First-principles data

elemental ruthenium [P6_3/mmc], C interstitial migration, along the slowest direction, in the (001) plane by RPBE + harmonic transition-state theory on rescaled r²SCAN geometries and vibrations (remark: the same calculation in r2SCAN missed its lab check on diffusivities) -> log10 of the diffusivity in m²/s (100 °C) -26.5, log10 of the diffusivity in m²/s (400 °C) -17.4, log10 of the diffusivity in m²/s (800 °C) -13.2, activation energy of diffusion (Arrhenius slope at 400 °C) 1.51 eV, log10 of the diffusion prefactor D0 in m²/s (400 °C) -6.1
amorphous mixed oxide of indium, gallium and zinc in the atomic proportions 2:1:1, O atom (bonded to 1 In and 2 Ga; to 2 In and 2 Ga without the defect; 2.57 Å from the defect) at an O vacancy holding two H (charge +2; as one H on metal and a hydroxyl; the missing O was bonded to 2 Ga and 1 Zn; nearest metals Ga at 1.8 Å, Ga at 1.9 Å, Zn at 2.1 Å, Ga at 2.5 Å and Ga at 3.7 Å) by r2SCAN (remark: not checked against measurements; a learned potential made the glass; without the cell's charged background, about 0.2 eV higher per unit of positive charge; with the core hole its sign may differ) -> initial-state O 1s binding-energy shift (relative to its element's mean in the defect-free film) 0.50 eV, initial-state O 1s binding-energy shift (relative to the same atom without the defect) -0.40 eV
pristine molybdenum (110) substrate, O atom (bonded to C, and to 3 Mo of the surface) of intact adsorbed EtCOOH, surface coverage 0.89 nm⁻² by PBEsol ΔSCF on r²SCAN+rVV10 geometries (remark: its lab check passed, but had no case like this) -> core-level O 1s binding energy (from the Fermi level, calibrated to one measured line) 531.99 eV
gas-phase reaction ReBr4 → ReBr3 + Br by r²SCAN-D4//PBE0-D3(BJ) (remark: a ground state's spin is unsure) -> bond dissociation enthalpy at 298 K 276.4 kJ/mol